| Formula | Space group | System | Functional | Remark | Result |
|---|---|---|---|---|---|
| bare tungsten(110) | - | reaction HfCl4 → HfCl3* + Cl* at a full inhibitor layer of dichlorodimethylsilane (bound by SiMe2Cl2 → SiC2H6* + 2 Cl*; 2.0 per nm²), cell footprint 1.48 nm², gas pressure set to 10 Pa | transition-state theory on r2SCAN+rVV10 | not checked against measurements; from a constrained structure, not a true saddle; the inhibitors move aside, over an unknown barrier; the product can fall back, so it assumes a further step that takes 1 s; with estimated vibrations | lg(r_net / s⁻¹) per site, competing pathways excluded, T = 150 °C -4.2; lg(r_net / s⁻¹) per site, competing pathways excluded, T = 250 °C -6.0; lg(r_net / s⁻¹) per site, competing pathways excluded, T = 350 °C -7.3 |
| amorphous InGaZnO4 (cooled at 3 K/ps) | - | Zn atom (neighbours O at 1.91, 2.09 and 2.09 Å; H at 1.60 Å; nearest metal Ga at 2.82 Å; 1.6 Å from the defect) at an O vacancy holding one H (charge -1; as H on metal; the missing O was bonded to 2 In and 1 Zn; nearest metals In at 1.8 Å, In at 1.8 Å, Zn at 2.0 Å, Ga at 3.0 Å and Ga at 3.4 Å) | HSE06 on r2SCAN geometries | such values missed their lab check; a learned potential made the glass; metals trap two of the electrons, and in HSE06 such forms are almost never as stable as charge +1 | ⁶⁷Zn NMR quadrupolar coupling parameter C_Q 27.2 MHz; EFG asymmetry parameter η 0.60 |
| monoclinic HfO2 | P21/c | C on O's site, on the O site with 4 Hf neighbours at a mean 2.20 Å, net spin 1 μB at charge +1 and 0 μB at charge 0, in a metastable form at charge +1 | r2SCAN + one-dimensional multiphonon theory with HSE06 coupling | one charge is never the lowest (negative U); the spin is unsure; the host also self-traps holes; such values missed their lab check badly, and real capture can be far faster | σ_p(T = 300 K) for direct multiphonon capture of a hole at a defect of charge 0 4.4e-19 cm² |
| disilicon dinitride oxide | Cmc2_1 | silicon-site antimony (Sb_Si) | HSE06 | - | shortest Sb–O bond length, q = +1 1.86 Å; off-centre displacement of the Sb atom at charge +1 0.08 Å; shortest Sb–O bond length, q = 0 1.98 Å; off-centre displacement of the Sb atom at charge 0 0.38 Å; shortest Sb–N bond length, q = -1 2.04 Å; off-centre displacement of the Sb atom at charge -1 0.57 Å |
| CH2OH* → CH2* + OH* on Si-terminated PtSi(011) (b < a < c) | - | - | rev-vdW-DF2 | this method missed its lab check | forward activation barrier from the adsorbed reactant 0.62 eV |
| non-crystalline In-Ga oxide of metal composition In:Ga = 1:1 | - | Ga atom (bonded to 5 O and 1 H; to 5 O without the defect; 1.97 Å from the defect) at interstitial H (charge -1; as H on metal; nearest metals Ga at 1.6 Å, Ga at 2.0 Å, Ga at 2.8 Å, In at 3.2 Å and In at 3.2 Å) | r2SCAN | not checked against measurements; a learned potential made the glass; usually not the lowest form at this charge; without the cell's charged background, about 0.2 eV higher per unit of positive charge; with the core hole its sign may differ | Ga 1s BE shift (initial state only) vs. mean Ga BE of the defect-free film 0.20 eV; initial-state Ga 1s core-level binding energy shift relative to the same atom in the defect-free structure -0.11 eV |
| SiBr2I2* → SiBrI2* + Br* on the Si-terminated tetragonal MoSi2(112) surface | - | - | harmonic transition-state theory on RPBE//rev-vdW-DF2 | an adsorbate has partly split; the barrier may be far too high, as the path may not begin at the reactant's lowest pose; the saddle is mainly another motion than the bond's breaking | 200 °C forward rate constant, log10(k/s⁻¹) 0.4; 300 °C forward rate constant, log10(k/s⁻¹) 2.5; 400 °C forward rate constant, log10(k/s⁻¹) 3.9 |
| single Ti atom on suspended single-layer 1H-MoS2 with one V_S in the top face | - | at its adsorption site for approach from above, sheet supercell of 80 atoms | r2SCAN+rVV10 | - | E_HOMO − E_vac (atom side) -5.47 eV; E_LUMO vs. vacuum level on the side with the atom -4.15 eV |